Simulation summary

Within r2SCAN meta-GGA, In at the Pd position (site 3 of 3) in Pd$_5$Sn [C2/m] (on 1 of 30 sublattice sites) is found to have a density of states within about 0.4 eV of the Fermi energy of 0.582 states/eV per atom.
The (001) face of V$_4$Pd$_5$ [I4/mmm] (d$_{slab}$ = 5.5 Å) was studied in r2SCAN+SOC (remark: doubtful: it includes the strain energy of another functional's geometry), where its E$_{surf}$ equals 2.01 J m⁻².
Within r2SCAN+rVV10, Cr at the vanadium position in Cs$_2$VF$_6$ [Fm$\bar{3}$m] (on 1 of 4 sublattice sites) (remark: doubtful: the run may have ended in a false, metastable or unconverged electronic or spin state) is found to have an energy of substitution of 0.61 eV.
The (11$\bar{2}$0) face of V$_4$AuC$_2$S [P$\bar{6}$m2] (d$_{slab}$ = 7.5 Å) was studied in HISS (remark: doubtful: it includes the strain energy of another functional's geometry), where its E$_{surf}$ equals 2.22 J m⁻².
Within PET-OMAD-S (machine-learned potential), a neutral vacancy on the Mg sublattice in MgPtTe [F$\bar{4}$3m] (24-atom cell, chemical potentials of the pure elements) is found to have an E$_f$ of 1.65 eV.
Within BEEF-vdW, a neutral Zr-on-Cu antisite in ZrNiCuAl [P$\bar{3}$m1] (32-atom cell, chemical potentials of the pure elements) (remark: doubtful: it includes the strain energy of another functional's geometry) is found to have an E$_f$ of 2.82 eV.
The (110) face of Co$_3$In$_2$O$_8$ [C2/m] (d$_{slab}$ = 4.9 Å) was studied in HISS (remark: doubtful: this k-mesh is coarse for a metal), where its ionization energy equals 7.80 eV.
Within HSE06 hybrid DFT, As at the Cu position in L12 AuCu$_3$ [Pm$\bar{3}$m] (on 1 of 24 sublattice sites) is found to have an energy of substitution of 0.56 eV.
The (010) surface of Tl5Cl3Br2 [C2/m] (8.8 Å film) was studied in HSE06 hybrid DFT, where its E$_{vac}$ − E$_{CBM}$ equals 2.23 eV.
The (010) face of Pd$_2$Cu$_3$Ga$_8$ [Cmmm] (d$_{slab}$ = 12.3 Å) was studied in HSE06 hybrid DFT (remark: doubtful), where its density of states within about 0.2 eV of the Fermi energy equals 0.223 states/eV per atom.
W substituting for Sn in Sr2SnO4 [P42/ncm] (1 in 4) was studied in TASK, where its net μ$_{spin}$ per cell equals 2 Bohr magnetons and its maximum spin magnetic moment on a single atom equals 1.615 Bohr magnetons.
The (100) face of Cs$_2$TlSb [Imm2] (d$_{slab}$ = 6.9 Å) was studied in r2SCAN+D3(BJ)-ATM+SOC (remark: doubtful: it includes the strain energy of another functional's geometry), where its E$_{surf}$ equals 0.34 J m⁻².